HISS predicts that the (001) surface of MgNb2S4 (space group Pnnm) (6.7 Å film) has a theoretical smallest valence-to-conduction band gap at the same k-point of 0.679 eV.
r2SCAN predicts that the (100) surface of Ga2AlAs3 (space group C2) (6.0 Å film) has a theoretical smallest valence-to-conduction band gap at the same k-point of 0.581 eV.
PBEsol gives the Zn₂CdS₃(110) surface (space group Cmc2₁) (d_slab = 5.8 Å) a theoretical smallest valence-to-conduction band gap at the same k-point of 2.362 eV.
revTPSS predicts that LiSbO₃ (lithium antimonate) (space group R3̄c) has a theoretical smallest valence-to-conduction band gap at the same k-point of 2.530 eV.
HSE06 predicts that the CsVCl₆(110) surface (space group F4̄3m) (d_slab = 10.6 Å) has a theoretical smallest valence-to-conduction band gap at the same k-point of 2.044 eV.
HSE06 gives a slab cut parallel to the (110) plane of MgZnTe₂ (~11 Å thick) a theoretical smallest valence-to-conduction band gap at the same k-point of 2.988 eV.
HISS+SOC gives the (100) surface of HfTi2SiO8 (space group Cmm2) (9.6 Å film) a theoretical smallest valence-to-conduction band gap at the same k-point of 3.528 eV.
mBEEF gives YMoN₃ (space group P2₁/m) a theoretical smallest valence-to-conduction band gap at the same k-point of 1.588 eV.
HSE06 predicts that the InGeI₃(110) surface (space group Cmcm) (d_slab = 8.3 Å) has a theoretical smallest valence-to-conduction band gap at the same k-point of 2.684 eV.
HSE06 gives In₂Ga₃P₄As (space group Cm) a theoretical smallest valence-to-conduction band gap at the same k-point of 1.601 eV.
r2SCAN predicts that LaSe₂ (lanthanum diselenide) (space group P2₁/c) has a theoretical smallest valence-to-conduction band gap at the same k-point of 1.003 eV.
HISS predicts that the (11-20) surface of NaCuBrI (space group P3m1) (6.5 Å film) has a theoretical smallest valence-to-conduction band gap at the same k-point of 4.468 eV.